Computed values

formula; space group; functional; result
Sr₁₀(PO₄)₆S; No. 147; DFT (r2SCAN); "n(P 3p) per atom summed over filled states 1.0; occupied P 3p band center relative to the valence band maximum -5.73 eV; n(O 2p) per atom summed over filled states 5.1; occupied O 2p band center relative to the valence band maximum -3.41 eV; n(S 3p) per atom summed over filled states 5.4; occupied S 3p band center relative to the valence band maximum -0.25 eV"
YAg(CO₃)₂; No. 15; DFT (r2SCAN); "n(Ag 4d) per atom summed over filled states 9.9; occupied Ag 4d band center relative to the valence band maximum -1.49 eV; n(Y 4d) per atom summed over filled states 1.1; occupied Y 4d band center relative to the valence band maximum -4.67 eV; n(C 2p) per atom summed over filled states 1.4; occupied C 2p band center relative to the valence band maximum -6.65 eV"
Li3Ag3CuF8; C2/m; r2SCAN+U; "n(Ag 4d) per atom summed over filled states 9.9; occupied Ag 4d band center relative to the valence band maximum -1.51 eV; n(Cu 3d) per atom summed over filled states 9.1; occupied Cu 3d band center relative to the valence band maximum -3.49 eV; n(F 2p) per atom summed over filled states 5.7; occupied F 2p band center relative to the valence band maximum -3.53 eV"
Ca2Pt2GaGe3; Cm; DFT (r2SCAN); "n(Ge 4s) per atom summed over filled states 1.6; centroid of the occupied Ge 4s PDOS (EF = 0) -8.74 eV; n(Ge 4p) per atom summed over filled states 3.0; centroid of the occupied Ge 4p PDOS (EF = 0) -3.51 eV"
GdOAt; No. 129; r2SCAN+rVV10; "n(At 6p) per atom summed over filled states 5.3; occupied At 6p band center relative to the valence band maximum -1.65 eV"
Sr₂Rh₅Cu₁₂; No. 166; DFT (r2SCAN); "n(Rh 4d) per atom summed over filled states 8.5; centroid of the occupied Rh 4d PDOS (EF = 0) -2.57 eV; n(Cu 3d) per atom summed over filled states 9.8; centroid of the occupied Cu 3d PDOS (EF = 0) -2.74 eV"
Sc₆PS₃; No. 11; DFT (r2SCAN); "n(Sc 3d) per atom summed over filled states 2.0; centroid of the occupied Sc 3d PDOS (EF = 0) -2.26 eV; n(P 3p) per atom summed over filled states 4.1; centroid of the occupied P 3p PDOS (EF = 0) -3.53 eV; n(S 3p) per atom summed over filled states 4.7; centroid of the occupied S 3p PDOS (EF = 0) -5.39 eV"
MgCoO3; P-1; r2SCAN+U; "n(Co 3d) per atom summed over filled states 6.9; occupied Co 3d band center relative to the valence band maximum -3.42 eV; n(O 2p) per atom summed over filled states 5.1; occupied O 2p band center relative to the valence band maximum -2.82 eV"
Rh₂ZrSi; No. 63; DFT (r2SCAN); "n(Rh 4d) per atom summed over filled states 8.3; centroid of the occupied Rh 4d PDOS (EF = 0) -2.79 eV; n(Zr 4d) per atom summed over filled states 2.9; centroid of the occupied Zr 4d PDOS (EF = 0) -2.42 eV; n(Si 3p) per atom summed over filled states 2.7; centroid of the occupied Si 3p PDOS (EF = 0) -4.15 eV"
Zr₄PN₂S; No. 187; DFT (r2SCAN); "n(S 3p) per atom summed over filled states 4.6; centroid of the occupied S 3p PDOS (EF = 0) -5.65 eV"
Cs₂NiBr₅; No. 107; r2SCAN+U+rVV10; "n(Cs 5p) per atom summed over filled states 6.0; occupied Cs 5p band center relative to the valence band maximum -6.67 eV; n(Ni 3d) per atom summed over filled states 8.3; occupied Ni 3d band center relative to the valence band maximum -3.47 eV; n(Br 4p) per atom summed over filled states 5.5; occupied Br 4p band center relative to the valence band maximum -1.47 eV"
Ti(AsO4)F; C2/c; DFT (r2SCAN); "n(Ti 3d) per atom summed over filled states 1.9; occupied Ti 3d band center relative to the valence band maximum -3.57 eV; n(As 4s) per atom summed over filled states 0.5; occupied As 4s band center relative to the valence band maximum -8.31 eV; n(As 4p) per atom summed over filled states 1.1; occupied As 4p band center relative to the valence band maximum -4.60 eV"
Cs3YU2Se6; C2/m; r2SCAN+rVV10; "n(Se 4p) per atom summed over filled states 4.8; occupied Se 4p band center relative to the valence band maximum -3.31 eV"
La₂Pt₃Ge; No. 25; DFT (r2SCAN); "n(Ge 4s) per atom summed over filled states 1.4; centroid of the occupied Ge 4s PDOS (EF = 0) -9.07 eV; n(Ge 4p) per atom summed over filled states 2.8; centroid of the occupied Ge 4p PDOS (EF = 0) -3.12 eV"
RbTl₂WF₆; No. 12; r2SCAN+U; "n(Rb 4p) per atom summed over filled states 6.0; occupied Rb 4p band center relative to the valence band maximum -10.48 eV; n(Tl 6s) per atom summed over filled states 1.9; occupied Tl 6s band center relative to the valence band maximum -4.46 eV; n(Tl 6p) per atom summed over filled states 0.4; occupied Tl 6p band center relative to the valence band maximum -5.13 eV"
Sr₂HoTaO₆; No. 14; DFT (r2SCAN); "n(Ho 5d) per atom summed over filled states 1.3; occupied Ho 5d band center relative to the valence band maximum -2.21 eV; n(Ta 5d) per atom summed over filled states 2.3; occupied Ta 5d band center relative to the valence band maximum -3.08 eV; n(O 2p) per atom summed over filled states 5.1; occupied O 2p band center relative to the valence band maximum -1.55 eV"